Computed values

At the HSE06 hybrid DFT level, Mo16Nb2C9 (C2/m) (pair in the close arrangement) (remark: doubtful: it includes the strain energy of another functional's geometry) shows an energy of the pair relative to the two isolated defects of 0.083 eV. According to r2SCAN meta-GGA, Ga4ZnIr (I4/mcm) has an a of 6.321 Å and a c lattice constant of 9.865 Å. At the r2SCAN meta-GGA level, P substituting for N (6-fold site) in Ba2VN3 (Cmcm) (1 in 18) shows an average bond length at the dopant site (2 nearest neighbors) of 2.352 Å and a change in cell volume per atom of 1.664 %. According to r2SCAN meta-GGA, a neutral Sr vacancy in BaSrNCl (R3m) (28-atom cell, from the pure elements) has an energy of formation of 4.20 eV.